We ran RPBE-D3//r²SCAN+rVV10 on Cl$_2$/β-Si$_3$N$_4$(0001) with 6.0 F nm⁻² and 6.0 NH nm⁻² (coverage 0.67 per nm², intact) (remark: not checked against measurements) and found that its adsorption energy (negative if bound) is -0.27 eV. We ran RPA+rSE@PBEsol//r²SCAN+rVV10 on AlCl3 adsorbed on the clean α-Al2O3(0001) surface (not dissociated, surface concentration 0.73E14 cm-2) (remark: not checked against measurements; counts from the monomer, though the vapour can be largely dimers) and found that its adsorption energy (negative if bound) is -5.44 eV. When W(NtBu)2(NMe2)2 adsorbed on amorphous SiO2 with 4.1 Si-CH3 per nm² (coverage 0.34 per nm², intact) is calculated with r²SCAN+rVV10 (remark: not checked against measurements; one small patch, and a learned potential made the glass), the adsorption energy (negative if bound) is -0.86 eV. We ran RPBE//rev-vdW-DF2 on Al(Me-amd)(CH3)2 adsorbed on Ru(10-15) (Me-amd: N,N'-dimethylacetamidinate) (remark: the same calculation in rev-vdW-DF2 missed its lab check; some starts fell apart, so it may be short-lived) and found that its adsorption energy (negative if bound) is -0.61 eV and its formation energy (against Al(s), CH4(g), NH3(g) and H2(g)) is 5.03 eV. When dicobalt hexacarbonyl tert-butylacetylene adsorbed on a free sheet of graphene (coverage 0.77 per nm², intact) is calculated with RPBE-D3//r²SCAN+rVV10 (remark: not checked against measurements), the adsorption energy (negative if bound) is -0.73 eV. We ran r²SCAN+rVV10 on adsorbed BH$_3$ on a fluorinated monoclinic HfO$_2$ ($\bar{1}$11) surface carrying 18.3 F atoms per nm² (coverage 0.76 per nm², intact) (remark: not checked against measurements; counts from the monomer, though the vapour can be largely dimers; the surface is metastable, as it has a lower form) and found that its adsorption energy (negative if bound) is -0.82 eV. We ran rev-vdW-DF2//r²SCAN+rVV10 on SiBr$_4$ adsorbed on a bare anatase TiO$_2$(101) slab (coverage 0.86 per nm², intact) (remark: not checked against measurements; at best metastable, as a reacted form is lower in r2SCAN+rVV10) and found that its adsorption energy (negative if bound) is -0.84 eV. When SiHMe3 adsorbed on Si(100)-(2×1), with one Cl on each dimer atom (coverage 0.85 per nm², intact) is calculated with RPBE-D3//r²SCAN+rVV10 (remark: not checked against measurements), the adsorption energy (negative if bound) is -0.28 eV.